When gaseous TiCl3(hmds)⁺ (doublet, cation of: (bis(trimethylsilyl)amido)trichlorotitanium) is calculated with ωB97X-D3(BJ), the highest Hirshfeld spin population on one Cl atom is 0.03 and the Hirshfeld spin population on the bis(trimethylsilyl)amido ligand is 0.93.
We ran ωB97X-D3(BJ) on gaseous VCl3(NEt2) (name: trichloro(diethylamido)vanadium) and found that its highest Hirshfeld spin population on one Cl atom is 0.03 and its Hirshfeld spin population on the diethylamido ligand is -0.14.
When gaseous WCl5(NiPr2)⁺ (doublet, cation of: pentachloro(diisopropylamido)tungsten) is calculated with ωB97X-D3(BJ) (remark: the ion is at best metastable), the highest Hirshfeld spin population on one Cl atom is 0.03 and the Hirshfeld spin population on the diisopropylamido ligand is 0.93.